rev-vdW-DF2 gives trigonal Pb₅SnS₅Te in P3m1, #156 (-1% equibiaxial strain in (0001)) a calculated band gap of 0.00 eV.